DFT results

Formula  Space group  Functional  Width of hyperbolic range [eV]  Mean interband ε2 from 800 to 2500 nm
Y8GeSe4S3  R-3m  r2SCAN  0.00  16